First-principles data

1. bare W(110), tris(dimethylamino)silane adsorbed on a full inhibitor layer of aniline (bound by aniline → C6H6N* + ½ H2; 2.0 per nm²), less one molecule per cell,, 1.48 nm² cell: r2SCAN+rVV10 nearest-neighbour distance from the molecule's N to surface W 2.26 Å, nearest-neighbour distance from the molecule's Si to surface W 2.67 Å, nearest-neighbour distance from the molecule's H to surface W 1.79 Å, vertical distance of the precursor's Si above the undisturbed layer's highest heavy atom 0.0 Å, adsorbate net charge from Bader analysis -0.67 e